Simulation summary

1. α-cristobalite SiO2(101) slab with single (Q3) silanols at a coverage of 4.9 nm⁻², C atom (in C5H13O2Si; bonded to 2 H, C and Si) of the adsorbed product of the step O-H* + Si(nPr)(OMe)3 → O-Si(nPr)(OMe)2* + MeOH, adsorbate coverage of 0.61 per nm²: r²SCAN+rVV10 (remark: the product may have lower forms) d(C–H) 1.10 Å, C–C bond length 1.54 Å, d(C–Si) 1.86 Å, z − z(top heavy atom of the adsorbate-free surface) 2.3 Å